Calculated properties

Q: What does TASK on r2SCAN geometries give for Si-doped BP (F-43m, 6.7×10²⁰ cm⁻³, 1.56% of B sites substituted) (periodic charge-neutral doping, pristine r2SCAN lattice constants, SOC not included) (remark: the same calculation in HSE06 missed its lab check)?
A: The calculated change in the band gap on doping (between the host-like band edges) is -0.049 eV.